Simulation summary

DFT (r2SCAN) run on InGaZnO4 in the amorphous phase, Ga atom (bonded to 5 O; to 6 O without the defect; 3.65 Å from the defect) at an O vacancy holding two H (charge 0; as two H on metals; the missing O was bonded to 1 Ga and 3 Zn; nearest metals Zn at 1.7 Å, Zn at 1.9 Å, Zn at 2.5 Å, Ga at 3.1 Å and In at 3.4 Å) (remark: not checked against measurements; a learned potential made the glass; with the core hole its sign may differ) finished: initial-state Ga 1s binding energy relative to the average for gallium in the defect-free film = 0.01 eV, initial-state Ga 1s core-level binding energy shift relative to the same atom in the defect-free structure = -0.01 eV